Calculations on Ti₆Si₂C (space group P6̄2m) with HSE06 (remark: without LO-TO splitting) yield an ω_max(Γ) of 553 cm^-1.
Calculations on HfSi₃C₄ (space group R3m) with r2SCAN yield a lowest zone-center optical phonon frequency (negative if imaginary) of 60.21 cm^-1.
With PET-MAD-S 1.6 (machine-learned potential), we obtain for IrCu₂ (space group P3̄m1) a GH of 86.29 GPa, a Hill Young's modulus EH of 223.9 GPa, a C11 of 358.0 GPa, a C12 of 134.1 GPa, a C13 of 105.8 GPa and a C33 of 269.9 GPa.
With r2SCAN, we obtain for LaY2In3 (space group P4/mmm) a density of electronic states g(E) within roughly 0.2 eV on either side of the Fermi level of 0.503 states/eV per atom, a GH of 24.29 GPa, a Hill Young's modulus EH of 63.93 GPa, a C11 of 68.41 GPa, a C12 of 53.54 GPa and a C13 of 50.65 GPa.
With vdW-DF3-opt1, we obtain for pyrite-type silica a lowest zone-center optical phonon frequency (negative if imaginary) of 324.4 cm^-1.
With HSE06, we obtain for Ag₂CuAl₃ (space group P3m1) a formation enthalpy of -0.06 eV per atom.
Calculations on LuZr3 (space group P-6m2) with PBEsol yield a lowest zone-center optical phonon frequency (negative if imaginary) of 55.73 cm^-1, a phonon contribution to the basal-plane electrical resistivity at 300 K of 60.36 μΩ cm, a c-axis ρe-ph at 300 K of 100.1 μΩ cm, an electron-phonon coupling constant λ of 0.529 and an electronic mean free path ℓ at 300 K of 3.252 nm.
With LDA, we obtain for BSCl (space group P2₁/m) a lowest zone-center optical phonon frequency (negative if imaginary) of 83.30 cm^-1.
Calculations on Ta₃Au (space group Cmmm) with r2SCAN yield a density of electronic states g(E) within roughly 0.2 eV on either side of the Fermi level of 0.802 states/eV per atom, an average electron speed at the Fermi level of 4.079 10⁵ m/s, a GH of 58.28 GPa, a Hill Young's modulus EH of 159.6 GPa, a Hill-averaged Poisson ratio of 0.369 and a longitudinal sound speed in the polycrystalline material of 4.034 km s⁻¹.
With PET-OMat-S (machine-learned potential), we obtain for EuLaPd₂Sb₂ (space group P3̄m1) a lowest zone-center optical phonon frequency (negative if imaginary) of 13.09 cm^-1.
Calculations on MgV2I6 (space group C2/m) with r2SCAN+D3(BJ) yield a CBM effective mass of 1.43 mₑ.
With rVV10, we obtain for NbPdZn₂ (space group P4/mmm) (remark: doubtful: it relaxed to a cell whose proportions differ from the given one's by over 8%) an atomic volume of 15.7 Å3/atom.